First-principles data

Calculations on the (001) surface of SmMn2Si2 (space group I4/mmm) (ending in half a plane of Sm over Si) with DFT (r2SCAN) yield an E$_{vac}$ − E$_F$ of 2.6 eV.